DFT results

Calculations on the reaction AlH(CH3CH(CH3)O)* → AlH* + CH3CH(CH3)O* on Al-terminated γ-TiAl(110) with RPBE//rev-vdW-DF2 (remark: this method puts whole depositions too far uphill) yield a ΔE_rxn (species adsorbed separately) of 0.27 eV.
With r2SCAN+rVV10, we obtain for the ligand transfer F* + SiCl4 → Cl* + SiFCl3, which hands Cl to a top Al atom (originally bonded to 6 F) on α-AlF3(01-12) at its sixfold site (1.92 nm² cell) a ΔZPE of adsorption before reaction of 0.03 eV and a difference in zero-point vibrational energy between the separated products and the separated reactants of 0.00 eV.
Calculations on polar orthorhombic (Pca21) ZrO2 with La on 6.25% of the cation sites and compensating vacancies on 1.56% of the O sites ((001) film at -1% biaxial strain, one quasi-random Zr30La2O63 cell) with r2SCAN+rVV10 (remark: not checked against measurements) yield an a of 5.247 Å, a lattice constant b of 5.036 Å and a cell length c of 5.164 Å.
With transition-state theory on optB88-vdW//r2SCAN+rVV10, we obtain for (2,4-dimethylpentadienyl)(ethylcyclopentadienyl)ruthenium adsorbed on a full inhibitor layer of trimethoxy(propyl)silane (bound by Si(nPr)(OMe)3 → SiC6H15O3* + ½ H2; 1.9 per nm²), less one molecule per cell, on bare Ru(0001) (1.57 nm² cell, gas at 10 Pa) (remark: not checked against measurements; with estimated vibrations) a log10 θ_mol,eq (fractional, non-reactive) at 250 °C of -1.2.
With LAK + Boltzmann transport with a constant mean free path, we obtain for lithium copper germanide (LiCu2Ge) in Fm-3m (relaxed using the r2SCAN functional) (remark: not checked against measurements) a Δρ⊥/ρ0 (orbital, averaged over three axes, Bλ = 100 T·nm) of 0.66 %, a Δρ⊥/ρ0 (orbital, averaged over three axes, Bλ = 1000 T·nm) of 20 %, an orbital Δρ∥/ρ0 averaged over three axes at Bℓ = 100 T·nm of 0.42 % and an orbital Δρ∥/ρ0 averaged over three axes at Bℓ = 1000 T·nm of 14 %.
With r²SCAN, we obtain for a La vacancy defect (Vac_{La}) in lanthanum disilicide (LaSi2) in I41/amd an Ω_rel (supercell size: 96 sites) of -7.0 Å^3.
Calculations on the reaction OH* + BuPO3H2 → O2P(OH)Bu* + H2O (BuPO3H2 = butylphosphonic acid) on a-HfO2 slab with 6.7 surface OH per nm² (1.19 nm² slab cell, gas phase at 10 Pa) with transition-state theory on r2SCAN+rVV10 (remark: this method missed its lab check on sticking probabilities; a higher saddle may lie on the way; a lower path may exist; one patch of a glass that a learned potential made; with estimated vibrations) yield an activation energy for reaction out of the adsorbed state from the Arrhenius equation at 250 °C of 0.14 eV, a log10(ν / s⁻¹) of the reaction out of the adsorbed state at 250 °C of 12.7, a log10 of the first-order rate constant for reaction of the adsorbed species, in s⁻¹, at 250 °C of 11.3, a lg(k_rev/s⁻¹), T = 250 °C of 11.5 and a log10 γ (γ = reaction probability per collision) at 250 °C of 0.0.
With B2GP-PLYP-D3(BJ)//ωB97X-D3(BJ), we obtain for the dissociation of gaseous AlH2(OH2) into AlH2 and H2O (remark: not checked against measurements) a dissociation energy at 0 K of 0.59 eV.
With rev-vdW-DF2, we obtain for an ordered monolayer of the silanetriol C8H20O3Si (O-H* + R-Si(OH)3 → O-Si(OH)2R* + H2O, R = octyl) on 4H-SiC(0001), with one OH on each top Si atom (areal density 4.88 nm⁻², 2-molecule supercell) (remark: this kind of calculation missed its lab check; on the hexagonally stacked one of this polytype's two terraces; such changes were mostly too negative; the silanes aren't cross-linked) a coating-induced work function change Δφ from the vacuum level shift under flat-band conditions of 0.31 eV.
With r²SCAN, we obtain for a Si dangling bond (backed by three Si) with added H near the interface of Si2N2O on Si(001) (1.0 Å into the Si from interface 2) (remark: one site in one model; a lower structure may be missing; the same calculation in HSE06 missed its lab check) a binding energy Eb referenced to an isolated H atom, positive for a bound state, with the defect charge unchanged at 0 of 3.31 eV, an energy gained on binding a free hydrogen atom when the Fermi level lies at the valence band maximum of silicon of 3.31 eV, an energy gained on binding a free hydrogen atom when the Fermi level lies at silicon mid-gap of 3.31 eV and an E_bind (isolated H atom reference, EF = E_CBM(Si), > 0 if bound) of 3.22 eV.
With scalar-relativistic LDA, we obtain for an isolated pair of neutral Cu and La atoms (lowest electronic state found, spin-unrestricted) (remark: unlike r2SCAN's) a difference between the numbers of majority- and minority-spin electrons at 0.3 Å of 2, a difference between the numbers of majority- and minority-spin electrons at 0.35 Å of 2 and a difference between the numbers of majority- and minority-spin electrons at 0.4 Å of 2.
Calculations on a Si dangling bond with three Si back-bonds near the SiO2/Si0.75Ge0.25(001) interface, the Si0.75Ge0.25 strained to Si (0.8 Å into the Si0.75Ge0.25 from interface 2, total charge 0, reaction: Si• + HF → Si-F + H) with r2SCAN + transition-state theory with a kT/h prefactor (remark: one path at one site in one model; the released atom ends up bonded, not free; not checked against measurements) yield a lg(kf/s⁻¹), ZPE-corrected, at 125 °C of 2.2 and a lg(kf/s⁻¹), ZPE-corrected, at 400 °C of 6.8.
Calculations on an O vacancy near the interface of amorphous Al2O3 on amorphous In3GaZn2O8 (2.6 Å into the amorphous In3GaZn2O8 from interface 1, total charge +1, reaction: H in the O vacancy → the vacancy + H on a nearby anion) with HISS (remark: one path at one site in one model; an end point may not be fully relaxed; more than one step, with one saddle converged; the products have a lower arrangement; not checked against measurements) yield a reverse reaction barrier of 1.49 eV.
Calculations on an In atom (bonded to 5 O and 1 H; to 5 O without the defect; 2.04 Å from the defect) at interstitial H (charge -1; as H on metal; nearest metals In at 1.9 Å, In at 2.0 Å, Ga at 2.7 Å, Ga at 2.8 Å and Zn at 3.0 Å) in amorphous InGaZnO4 generated with a cooling rate of 3 K/ps with HSE06 on r2SCAN geometries (remark: such values missed their lab check, which had only other elements; a learned potential made the glass; usually not the lowest form at this charge) yield a ¹¹⁵In quadrupole coupling C_Q (eQV_zz/h) of 92 MHz.
With HSE06 on r2SCAN geometries, we obtain for an O atom (bonded to 2 In and 2 Zn; 3.57 Å from the defect) at interstitial H (charge +1; as a hydroxyl; nearest metals In at 2.5 Å, In at 2.7 Å, In at 2.7 Å, Zn at 2.8 Å and Zn at 3.0 Å) in amorphous phase of In-Ga-Zn-O with 5:1:6 cation stoichiometry (remark: such values missed their lab check; a learned potential made the glass; the sign means little, as η is near 1) a C_Q(¹⁷O) of 2.91 MHz.
Calculations on the reaction [C6H17N2Si]* + HfCl4 → Cl* + [C6H17N2Si]HfCl3* at a full inhibitor layer of bis(dimethylamino)dimethylsilane (bound by SiMe2(NMe2)2 → SiC6H17N2* + ½ H2; 2.0 per nm²) on pristine Mo(110) (1.54 nm² slab cell, gas phase at 10 Pa) with transition-state theory on r2SCAN+rVV10 (remark: not checked against measurements; an unconfirmed saddle; with estimated vibrations) yield a log10(ν / s⁻¹) of the reaction out of the adsorbed state at 250 °C of 12.5 and a log10 of the first-order rate constant for reaction of the adsorbed species, in s⁻¹, at 250 °C of 5.0.
Calculations on a perovskite SrTiO3/BaTiO3 (001) superlattice (1 and 3 cation planes in turn, stress-free, space group Cm, pseudocubic axes a ≤ b) with r2SCAN+rVV10 (remark: not checked against measurements; the cell is polar, so this may be a frozen ferroelectric's response; omits the quantum motion that keeps real SrTiO3 non-polar) yield an ionic polarisation using formal charges of 21.3 μC/cm2.
With HSE06+rVV10 on r2SCAN+rVV10 geometries, we obtain for one Fe atom on free-standing pristine monolayer 1T-HfS2 (remark: the same calculation in r2SCAN+rVV10 missed its lab check) a depth of the deepest binding site below the free-atom energy (positive if bound) of 2.69 eV.
Calculations on CaCdSn intermetallic in P-62m (relaxed using the r2SCAN functional) with r2SCAN + SOC + Boltzmann transport with a constant relaxation time (remark: the same calculation in r2SCAN missed its lab check on Hall coefficients for a constant mean free path; the mean Hall coefficient's sign depends on the scattering that is assumed) yield an ordinary low-field Hall coefficient RH for B ∥ a at 295 K (negative for electrons) of 38.8 ×10⁻¹⁰ m³/C, an ordinary Hall coefficient R0 in the low-field limit (T = 295 K, H ∥ c, negative for electrons) of 14.4 ×10⁻¹⁰ m³/C and an ordinary Hall coefficient R0 in the weak-field limit at 295 K, averaged over directions (negative for electron-like carriers) of 30.7 ×10⁻¹⁰ m³/C.
With HSE06, we obtain for an O vacancy holding one H (charge 0; as H on metal; the missing O was bonded to 2 In and 2 Zn; nearest metals Zn at 1.9 Å, In at 2.0 Å, Zn at 2.0 Å, In at 2.5 Å and In at 3.5 Å) in amorphous phase of In-Ga-Zn-O with 2:1:3 cation stoichiometry (remark: not checked against measurements; a learned potential made the glass; it may ionize in a larger cell) an Eq − ½(E_(q−1) + E_(q+1)) (> 0: charge state q never stable) of 0.30 eV.
With DD-PBE0 on HSE06 geometries, we obtain for a Ga vacancy defect (Vac_{Ga}) in zinc-blende gallium phosphide (charge -2, spin 1/2, about C3v symmetry, nucleus: P with 4 Ga at 2.36 to 2.39 Å, 3.83 Å from the atom with the most spin, mean of 3 alike) a ∫(ρ↑ − ρ↓) dV over the atom's Voronoi cell of 0.042 electrons.
Calculations on the gas-phase dissociation MeCp⁻ → C5H4 (SMILES [C]1C=CC=C1) + CH3⁻ (parent molecule: methylcyclopentadienyl radical) with ωB97M-V//ωB97X-D3(BJ) (remark: not checked against measurements) yield an E_diss at 0 K of 6.09 eV.
Calculations on AlHCl2* → AlCl2* + H* on the Al-terminated Al3Ta(110) surface with harmonic transition-state theory on r2SCAN+rVV10//rev-vdW-DF2 (remark: the same calculation in rev-vdW-DF2 missed its lab check on barriers) yield a log10 of the forward rate coefficient in s⁻¹ at 200 °C of 5.8, a log10 of the forward rate coefficient in s⁻¹ at 300 °C of 7.2, a log10 of the forward rate coefficient in s⁻¹ at 400 °C of 8.3 and a log10 of the reactive sticking coefficient at 300 °C of 0.0.
Calculations on the reaction Si-CH3 + H2S → Si-SH + CH4 of one molecule with one Si-CH3 bond in organosilicate glass (SiCOH) with two methyl groups to three Si (modelled as Si27C18O45H54) (at one 1.84 Å bond picked for a low transition state, with the attacked Si bonded to 3 O and 1 C, and the leaving C to 3 H and 1 Si at angles of 109°, 112° and 112° to the bond) with rev-vdW-DF2 on r2SCAN+rVV10 geometries (remark: the same calculation in r2SCAN+rVV10 missed its lab check on reaction energies; the glass is a bond-switching model) yield a reaction energy E_rxn (w.r.t. the isolated molecule and bare glass, by-product outgassed, negative if downhill) of -0.69 eV.